{"compound": "Li6BaPd", "space_group": "Imm2", "method": "r2SCAN", "highest vibration at Γ, without the longitudinal shift [cm⁻¹]": 380, "lowest optical vibration [cm⁻¹]": -57}
{"compound": "TlCuZrSe3", "space_group": "#63", "method": "r2SCAN+rVV10", "remark": "without LO-TO splitting", "top optical phonon [cm⁻¹]": 229}
{"compound": "SmBiB2O6", "space_group": "#2", "method": "HSE06", "remark": "4f levels left out", "theoretical least direct gap [eV]": 5.11}
{"compound": "BaTi2P2O", "space_group": "#123", "method": "PBEsol", "density [g/cm³]": 4.74, "states at Fermi level [per eV per atom]": 0.62}
{"compound": "Ba4ZrB9N9F12", "space_group": "C2", "method": "r2SCAN", "theoretical band gap [eV]": 4.89}
{"compound": "LiCo2O4", "space_group": "#10", "system": "element: Li", "method": "harmonic phonons (r2SCAN+U, with PBEsol+U's Born charges)", "root-mean-square displacement of Li along one axis at 0 K by r2SCAN+U [Å]": 0.0993, "root-mean-square displacement of Li along one axis at 298 K by r2SCAN+U [Å]": 0.151}
{"compound": "Cs2Sn3S6", "space_group": "C2/m", "system": "gap: HSE06, wavelength: 490, thickness: 500", "method": "r2SCAN with independent particles and HSE06's gap, at long wavelengths", "long-wave refractive index by independent particles": 2.60, "long-wave birefringence by independent particles": 0.402}
{"compound": "MgHf2N3", "space_group": "#160", "system": "wavelength: 633, thickness: 10", "method": "PBEsol", "least plasma energy over polarisations [eV]": 0.98, "width of the clear window above the lowest plasmon [eV]": 0.00, "reflectance at 633 nm [%]": 29, "plasmonic quality −ε1/ε2 at 633 nm": 0.00, "lightness L*": 64, "redness a*": -7}
{"compound": "KTa3S6", "space_group": "#148", "method": "r2SCAN+rVV10", "net moment [μB per atom]": 0.00}
{"compound": "LuYHg2", "space_group": "Fm-3m", "method": "isotropic Eliashberg theory in r2SCAN", "superconducting temperature by isotropic Eliashberg theory in r2SCAN [K]": 0.5}
{"compound": "ordered Ga0.5Al0.5Br2", "space_group": "#121", "method": "r2SCAN+D4", "volume [Å³ per atom]": 32.7}
{"compound": "beta-SrCN2", "method": "r2SCAN+rVV10", "density [g/cm³]": 3.12, "energy above competing phases [meV/atom]": -391, "cohesive energy [eV/atom]": 5.82}
{"compound": "LaMg2I7", "space_group": "P21/m", "method": "a calculation of effective masses (r2SCAN on HSE06+D3's structure, without spin-orbit coupling)", "remark": "or more", "electron mass in the heaviest direction [mₑ]": 50}
{"compound": "RuRhSb2", "space_group": "#11", "system": "element: Sb", "method": "a learned potential, harmonic, on a structure that the potential relaxed and DFT didn't", "lowest optical phonon at Γ (negative if imaginary) by a learned potential [cm⁻¹]": 83, "highest phonon at Γ without the LO shift by a learned potential [cm⁻¹]": 252, "lowest phonon among the waves that double the cell (negative if imaginary) by a learned potential [cm⁻¹]": 55, "most imaginary phonon (negative, or 0 if there is none) by a learned potential [cm⁻¹]": 0, "top of the phonon spectrum by a learned potential [cm⁻¹]": 261, "mean phonon frequency by a learned potential [cm⁻¹]": 162}
{"compound": "Th3Pt5", "space_group": "#189", "method": "r2SCAN", "net moment [μB per atom]": 0.00}
{"compound": "NaHS", "space_group": "#160", "method": "r2SCAN", "volume [Å³ per atom]": 16.9}